Simulation summary

r2SCAN+U predicts that I6 Mn1 Tl2 V1 (No. 148) has a net magnetization of 0.80 μB per atom.
DFT-r2SCAN gives Mg1 Zn12 (No. 191) an enthalpy of formation of 0.01 eV/atom.
DFT-PBEsol predicts that Be1 Si1 Y2 Zn2 (No. 156) has a room-temperature resistivity of 43.3 uOhm cm.
phonons alone in PBEsol, at 300 K predicts that Mg1 N4 Zr3 (No. 221) has a 300 K mean free path of conduction electrons of 9.8 nm.
DFT-r2SCAN predicts that α-TeO2 (P41212) has a density ρ of 5.86 g cm⁻³ and a cohesive energy of 3.71 eV/atom. In experiments on it, the density is 5.9 g/cm³ and the cohesive energy is 3.57 eV per atom (heats of formation).
DFT-r2SCAN predicts that Bi1 Cl3 (No. 176) has an electron DOS mass of 1.69 m_0, an electron effective mass along the lightest direction (r2SCAN) of 0.50 m_0, a m*_e along the heaviest axis of 1.15 m_0, a vertical energy gap from the conduction band edge to the next band up of 0.56 eV, a hole density-of-states effective mass of 7.84 m_0 and a hole effective mass in the lightest direction of 1.01 m_0.
DFT-r2SCAN gives Li2 O6 Te1 W1 (No. 146) a density ρ of 5.75 g cm⁻³, an energy above the convex hull of competing phases of 46 meV atom⁻¹ and a cohesive energy of 5.01 eV/atom. In the lab, Li2 O6 Te1 W1 (P21/c) shows a density of 5.729 g/cm³ (calculated from unit cell).
r2SCAN+rVV10 gives Y5C3 (R-3m) a spectrally averaged (700–1350 nm) volume-normalised absorption of a small nanosphere in water of 5.8 μm² per μm³ and a spectrally averaged (400–700 nm) volume-normalised absorption of a small nanosphere in water of 18.5 μm² per μm³.
DFT-r2SCAN gives Ag1 Br2 Cu1 (No. 115) a net magnetization of 0.00 μB per atom.
DFT-r2SCAN predicts that Be1 Cu1 Ge2 Li4 (No. 187) has an average volume per atom of 14.8 Å3/atom.
DFT-r2SCAN gives mixed-valence perovskite CsAuCl3 a computed bandgap energy of 0.79 eV.
DFT-PBEsol predicts that Cd1 Pd2 Zn1 (No. 139) has a room-temperature resistivity of 3.5 uOhm cm.